DFT results

## C17H14ClFN2O (space group P-1, No. 2)
HSE06 results
calculated E_gap: 3.7 eV

## Ra2InO3F (space group P4/nmm, No. 129)
HSE06 results
calculated E_gap: 3.2 eV

## PdSiSeS2 (space group C2/m, No. 12)
r2SCAN+rVV10 results
calculated E_gap: 1.3 eV

## Si3As4 (space group P-43m, No. 215)
HSE06 results
calculated E_gap: 0.9 eV